DFT results

At the HSE06 on r²SCAN+rVV10 geometries level, a vacuum-separated HfO2 (010) slab containing 3 cation planes and constructed from the non-centrosymmetric orthorhombic structure (space group Pca2_1) (polar axis ∥ c, adsorbate-free) (remark: not checked against measurements) shows an energy of the uncleaved crystal above the bulk monoclinic phase (space group P21/c) of 72.4 meV per cation.